First-principles data

| compound | space group | method | result |
|---|---|---|---|
| orthorhombic Ca<sub>3</sub>Ga<sub>8</sub> | Immm | r²SCAN | ε′(633 nm) 4.6; imaginary permittivity ε″ at 633 nm 28 |
| orthorhombic Rb<sub>2</sub>PuCl<sub>5</sub> | Pnma | r2SCAN+U | minimum Pu–Cl interatomic distance 2.75 angstrom; minimum Rb–Cl interatomic distance 3.27 angstrom |